First-principles data

ruthenium monoaluminide (RuAl) (No. 221), large monolayer island on the Al-ended (100) surface, unreconstructed, Wulff construction at 0 K using steps along [010] and [011]; RPBE on rescaled PBEsol geometries (remark: the same calculation in r2SCAN+rVV10 missed its lab check); maximum-to-minimum width ratio of the island 1.13; fraction of the island perimeter made up of steps along [010] 38 %; fraction of the island perimeter made up of steps along [011] 62 %